Calculated properties

Al₂O₃(0001) (α phase, clean surface), Cl atom (in CH3Cl2Si; bonded to Si, and to Al of the surface) of reacted SiMeCl3 (split into CH3Cl2Si (on Al and O) and Cl (on Al)), adsorbate coverage of 0.73 per nm² / r2SCAN+rVV10 (remark: other products may be lower) / internuclear distance of the chlorine-silicon bond 2.17 Å / Cl(adsorbate)-Al(surface) bond distance 2.38 Å / height above the topmost non-hydrogen atom of the adsorbate-free surface 2.4 Å
clean Cu(111), (cyclopentadienyl)tris(dimethylamido)hafnium adsorbed on a full inhibitor layer of butanethiol (bound by BuSH → C4H9S* + ½ H2; 6.1 per nm²), 1.48 nm² surface unit cell / rev-vdW-DF2//r2SCAN+rVV10 (remark: not checked against measurements) / energy change on adsorption of the intact molecule (negative if bound) -0.46 eV